At the r2SCAN level, B1 In1 P1 Sb1 in R3m (-0.5% uniaxial strain along [0001]) shows a volume of 22 Å³ per atom.

At the r2SCAN level, SrAg2Ge2 in I4/mmm shows a density of states within about 0.2 eV of the Fermi level of 0.292 states/eV per atom, a Drude plasma energy (mean over directions) of 5.278 eV, a Drude plasma energy (in the basal plane) of 4.860 eV, a Drude plasma energy (along c) of 6.027 eV, a resistivity times mean free path, ρλ (mean over directions) of 16.02 10⁻¹⁶ Ω m² and a resistivity times mean free path, ρλ (in the basal plane) of 18.49 10⁻¹⁶ Ω m².

According to HSE06+D3(BJ), Mo1 S4 Sn1 in Amm2 has a density of states within about 0.2 eV of the Fermi level of 0.232 states/eV per atom.

According to r2SCAN, Y2IrSi in Amm2 (-2% uniaxial strain along [001]) has a lattice constant a of 3.995 Å, a lattice constant b of 4.203 Å, a lattice constant c of 10.43 Å, a density of 7.550 g/cm³, a mean distance to the nearest neighbour of 2.719 Å and a shortest distance from Ir to its first shell of neighbours of 2.465 Å.